Computed values

BeCo2O4 (space group Fd-3m) | DFT-r2SCAN | crystal density 5.62 g cm⁻³ | energy above the lowest-energy combination of other phases 18 meV/atom | E_coh 5.30 eV/atom